Calculated properties

[a learned potential] amorphous Ga₁₃Ge₁₉Te₆₈ (at.%): density = 5.278 g/cm³, number density = 28.99 atoms/nm³, mean coordination = 2.803
[r²SCAN] amorphous Fe₆₄Nb₁₀B₂₆ (at.%) (remark: a learned potential made the glass): density = 7.372 g/cm³, mean coordination = 11.9, mean bond length = 2.480 Å, formation energy = -0.0151 eV/atom
[r²SCAN+rVV10] amorphous ZnO–GeO₂–WO₃–Ga₂O₃ (46.2 mol% ZnO, 30.8 mol% GeO₂, 20.5 mol% WO₃, 2.6 mol% Ga₂O₃) (remark: a learned potential made the glass): density = 5.350 g/cm³, Young's modulus = 61.4 GPa, mean coordination of the cations = 4.48, mean bond length = 1.882 Å, formation energy = -1.85 eV/atom
[r²SCAN] amorphous Ni₄₂W₃₅B₁₅P₈ (at.%) (remark: a learned potential made the glass): density = 12.96 g/cm³, mean coordination = 11.7, mean bond length = 2.547 Å, formation energy = -0.0170 eV/atom
[a learned potential] amorphous Ge₇Si₂₀As₂₇S₄₆ (at.%): density = 2.593 g/cm³, number density = 34.19 atoms/nm³, mean coordination = 2.799
[a learned potential] amorphous Ge35As24S41: density = 3.697 g/cm³, number density = 39.37 atoms/nm³, mean coordination = 2.911
[r²SCAN+rVV10] amorphous Sb5S48Te47 (remark: a learned potential made the glass): density = 4.414 g/cm³, Young's modulus = 17.4 GPa, mean coordination = 2.17, mean bond length = 2.521 Å, formation energy = 0.103 eV/atom
[r²SCAN+rVV10] amorphous ZnO–WO₃–GeO₂–SiO₂ (60 mol% ZnO, 20 mol% WO₃, 11 mol% GeO₂, 9 mol% SiO₂) (remark: a learned potential made the glass): density = 5.501 g/cm³, Young's modulus = 66.7 GPa, mean coordination of the cations = 4.46, mean bond length = 1.905 Å, formation energy = -1.95 eV/atom
[r²SCAN] amorphous B40W32Mo28 (remark: a learned potential made the glass): density = 12.39 g/cm³, mean coordination = 11.2, mean bond length = 2.572 Å, formation energy = -0.0239 eV/atom
[r²SCAN+rVV10] amorphous Ga₂₄Ge₃₄Te₂₀Se₂₂ (at.%) (remark: a learned potential made the glass): density = 5.201 g/cm³, Young's modulus = 44.9 GPa, mean coordination = 3.39, mean bond length = 2.543 Å, formation energy = -0.177 eV/atom
[r²SCAN] amorphous Fe₈₃Ni₅B₁₂ (at.%) (remark: a learned potential made the glass): density = 7.525 g/cm³, mean coordination = 12.4, mean bond length = 2.519 Å, formation energy = 0.0753 eV/atom
[a learned potential] amorphous Se₅₀As₄₀Sb₁₀: density = 4.492 g/cm³, number density = 33.14 atoms/nm³, mean coordination = 2.53